{"formula": "Mn2Ge3O8", "sg": "R-3m", "xc": "r²SCAN+U+rVV10", "volumetric mass density [g/cm^3]": 5.45, "E_hull (compound itself excluded from the hull) [meV per atom]": 24}
{"formula": "Ni2In-type MnCoSi", "sg": "P63/mmc", "xc": "r2SCAN", "volumetric mass density [g/cm^3]": 6.68}
{"formula": "PbCrO4", "sg": "P21/c", "xc": "r2SCAN", "volumetric mass density [g/cm^3]": 6.09, "E_hull (compound itself excluded from the hull) [meV per atom]": -92, "crystal binding energy relative to isolated atoms [eV/atom]": 4.71, "experiment": "density 6.06 g/cm³ (crocoite, natural, Dundas), cohesive energy 4.3516 eV per atom (298 K)"}
{"formula": "Y2ZrO5", "sg": "Cmc21", "xc": "r2SCAN", "volumetric mass density [g/cm^3]": 4.63, "E_hull (compound itself excluded from the hull) [meV per atom]": 49, "crystal binding energy relative to isolated atoms [eV/atom]": 7.32}